First-principles data

With r²SCAN+rVV10, we obtain for trigonal CsRb3K2Bi2 (space group P3m1) a CBM effective mass of 0.14 m0.
With r²SCAN, we obtain for Mg10Ir19B16 (space group I-43m) an E_form of -0.52 eV per atom.
Calculations on monoclinic SrReO4Cl (space group C2/m) with r²SCAN yield a ΔE_hull of 40 meV per atom, a cohesive energy of 5.44 eV per atom, a density of 4.28 g/cm3 and a ΔEf with SOC of -2.292 eV per atom.
With r²SCAN, we obtain for monoclinic TlAlCr2O8 (space group C2/m) a splitting of the top two valence bands of 0.00 eV.
Calculations on orthorhombic Zn5MnO4(BO3)2 (space group Pmc2_1) with r²SCAN+U yield an atomic volume of 9.7 Å³/atom.
With r²SCAN, we obtain for tetragonal TiPd5Al (space group P4/mmm) an unscreened plasma frequency of 3.82 eV, a vF,rms of 6.53 ×10⁵ m/s, a figure of merit ρ0λ of 23.0 ×10⁻¹⁶ Ω m², a lowest free-carrier plasma energy of 3.18 eV, a largest principal value of ωp of 4.10 eV and a resistivity scaling figure of merit ρλ for the best axis of 20.1 ×10⁻¹⁶ Ω m².
With r²SCAN, we obtain for tetragonal LaAu2GaGe (space group P4/nmm) a mean imaginary part of the interband dielectric function from 800 to 2500 nm of 26.
Calculations on monoclinic MgTa2Ir3Sb3 (space group Cc) with HSE06 yield a theoretical min. direct gap of 1.55 eV, a theoretical band gap including spin-orbit coupling of 1.41 eV and a theoretical direct band gap with SOC of 1.51 eV.
Calculations on cubic Th3Co3Sb4 (space group I-43d) with r²SCAN yield a density of states at the Fermi level of 0.85 per eV per atom.
Calculations on monoclinic SrFe2(SO3)4 (space group P2/m) with HSE06 yield a theoretical VBM–CBM gap of 2.88 eV.
When Cu2O (Pn-3m) is measured, the formation enthalpy is -170.7 kJ/mol (298 K). Calculations on monoclinic Cu2O (space group P2_1/m) with r²SCAN yield an E_form of -0.35 eV per atom.
With HSE06, we obtain for elpasolite Cs2LiCeBr6 a max abs(m) in Ce atomic spheres of 0.99 μB.